DFT results

| Compound | Symmetry | Functional | Compression modulus [GPa] |
|---|---|---|---|
| L10 CuNi | P4/mmm, #123 | MACE-MPA-0 (machine-learned potential) | 152 |
| IrNiSi2 | Pmn21 | MACE-MPA-0 (machine-learned potential) | 191 |